DFT results

r2SCAN+rVV10 gives the reaction Mg-O + H2O → Mg-OH + H-O of one molecule with one Mg-O bond in non-crystalline MgAl<sub>2</sub>O<sub>4</sub> (at one 2.05 Å bond picked as typical, with the attacked Mg bonded to 5 O, and the leaving O to 3 Al and 1 Mg at angles of 96°, 111° and 114° to the bond, with the molecule beside it, before it reacts) (remark: a learned potential made the glass; other bonds change too) a distance of the departing oxygen atom from the attacked magnesium atom of 2.18 Å, a distance between the attacked Mg and the O of the molecule of 2.75 Å, an internuclear distance r from the transferred H to the O of the attacking molecule of 1.08 Å and a distance between the leaving O and the transferred H of 1.34 Å.